DFT results

According to hybrid DFT (HSE06), the (001) surface of Ba2CaWO6 (I4/m) (ending in CaWO4 over O, from the bulk band edges) has an electron affinity of 2.04 eV. At the r²SCAN+rVV10 with HSE06 band edges level, a vacant O site (Va(O)) in anti-Ruddlesden-Popper Ca₄Sb₂O (remark: further charges may be stable) shows a unpaired electrons (charge +1) of 1 and a unpaired electrons (charge 0) of 0.00. At the DFT (r2SCAN) level, an Y₄GeS₃(001) slab (I4/mmm) (Y₂GeS-terminated, with Y₂S₂ beneath and, on the other side, Y₂S₂-terminated, with Y₂GeS beneath) shows a mean surface energy of 0.77 J/m² and a mean tensile surface stress averaged over directions of 1.5 N/m. At the DFT (r2SCAN) level, a Ru₂B₃(0001) slab (P6₃/mmc) (terminated by half a plane of B, with Ru, B and B beneath) shows a work function of 5.43 eV.